DFT results

formula	space group	system	method	remark	isotropic ¹⁷⁷Hf hyperfine coupling a [MHz]	axial ¹⁷⁷Hf hyperfine coupling b (A∥ = a + 2b) [MHz]
monoclinic HfO2	P21/c	Cd on Hf's site, charge -1, spin 1/2, about C1 symmetry, nucleus: Hf with 7 O at 2.04 to 2.25 Å, 2.13 Å from the atom with the most spin	r2SCAN on HSE06 geometries	this charge is never the stable one; the isotropic part lacks core polarization	-17.5	-0.69